{"formula": "Sn2InV9(001) slab", "sg": "Cmcm", "xc": "r²SCAN", "surface energy [J/m²]": 1.80}